First-principles data

Crystal & Symmetry & Case & Functional & Largest spin moment on one atom [μB] \\
\hline
ordered Si$_{0.5}$Ge$_{0.5}$ & No. 8 & neutral missing Si atom (v$_\text{Si}$) (next to 2 Ge and 2 Si), 36-atom cell & hybrid DFT (HSE06) & 0.152 \\